r2SCAN+SOC predicts that the CaMgPd (001) surface (Pnma, #62) (12.6 Å slab) (remark: doubtful: it includes the strain energy of another functional's geometry) has a surface energy of 0.91 J/m2.